At the RPBE level, the point defect Pt$_\text{Al}$ in nickel monoaluminide (Pm$\bar{3}$m) (remark: not checked against measurements) shows a formation energy above that of the most favorable Pt site, at the Ni-rich extreme where the formation energy of a native defect falls to zero of 0.03 eV, a formation energy above that of the most favorable Pt site, at the Al-rich extreme where the formation energy of a native defect falls to zero of 1.85 eV and a formation energy relative to the most stable Pt site, at the midpoint of the chemical potential range of 0.94 eV.
At the r²SCAN level, the point defect Pt$_\text{Ni}$ in dinickel silicide (Pnma) (Ni site, Wyckoff 4c, nearest neighbor Si, d$_{NN}$ = 2.32 Å) (remark: not checked against measurements) shows a formation energy above that of the most favorable Pt site, at the Ni-rich extreme where the formation energy of a native defect falls to zero of 0.00 eV, a formation energy above that of the most favorable Pt site, at the Si-rich extreme where the formation energy of a native defect falls to zero of 0.00 eV and a formation energy relative to the most stable Pt site, at the midpoint of the chemical potential range of 0.00 eV.
At the RPBE level, the point defect Pt$_\text{Mo}$ in molybdenum disilicide (I4/mmm) (remark: not checked against measurements) shows a formation energy above that of the most favorable Pt site, at the Mo-rich extreme where the formation energy of a native defect falls to zero of 3.29 eV, a formation energy above that of the most favorable Pt site, at the Si-rich extreme where the formation energy of a native defect falls to zero of 0.00 eV and a formation energy relative to the most stable Pt site, at the midpoint of the chemical potential range of 0.00 eV.
At the RPBE level, Pt on Si's site in TiSi2 (Fddd) (with a the shortest axis and c the longest) (remark: not checked against measurements) shows a formation energy above that of the most favorable Pt site, at the Ti-rich extreme where the formation energy of a native defect falls to zero of 0.00 eV, a formation energy above that of the most favorable Pt site, at the Si-rich extreme where the formation energy of a native defect falls to zero of 3.71 eV and a formation energy relative to the most stable Pt site, at the midpoint of the chemical potential range of 1.18 eV.
According to RPBE, the point defect Pt$_\text{Si}$ in cobalt disilicide (Fm$\bar{3}$m) (remark: not checked against measurements) has a formation energy above that of the most favorable Pt site, at the Co-rich extreme where the formation energy of a native defect falls to zero of 1.20 eV, a formation energy above that of the most favorable Pt site, at the Si-rich extreme where the formation energy of a native defect falls to zero of 2.55 eV and a formation energy relative to the most stable Pt site, at the midpoint of the chemical potential range of 1.87 eV.
According to r²SCAN, the point defect Pt$_\text{Si}$ in zirconium disilicide (Cmcm) (Si site, Wyckoff 4c, nearest neighbor Si, d$_{NN}$ = 2.39 Å) (remark: not checked against measurements) has a formation energy above that of the most favorable Pt site, at the Zr-rich extreme where the formation energy of a native defect falls to zero of 0.45 eV, a formation energy above that of the most favorable Pt site, at the Si-rich extreme where the formation energy of a native defect falls to zero of 1.24 eV and a formation energy relative to the most stable Pt site, at the midpoint of the chemical potential range of 0.45 eV.
At the RPBE level, the point defect Pt$_\text{i}$ in nickel disilicide (Fm$\bar{3}$m) (remark: not checked against measurements; the real crystal may never be dilute in its defects) shows a formation energy above that of the most favorable Pt site, at the Ni-rich extreme where the formation energy of a native defect falls to zero of 3.20 eV, a formation energy above that of the most favorable Pt site, at the Si-rich extreme where the formation energy of a native defect falls to zero of 4.25 eV and a formation energy relative to the most stable Pt site, at the midpoint of the chemical potential range of 3.60 eV.
According to RPBE, the point defect Pt$_\text{Rh}$ in rhodium silicide (Pnma) (remark: not checked against measurements) has a formation energy above that of the most favorable Pt site, at the Rh-rich extreme where the formation energy of a native defect falls to zero of 0.42 eV, a formation energy above that of the most favorable Pt site, at the Si-rich extreme where the formation energy of a native defect falls to zero of 0.00 eV and a formation energy relative to the most stable Pt site, at the midpoint of the chemical potential range of 0.00 eV.